DFT results

Sc8Si (I4/mmm)
functional: DFT-PBEsol
remark: without LO-TO splitting
highest Γ-point phonon frequency: 232 cm-1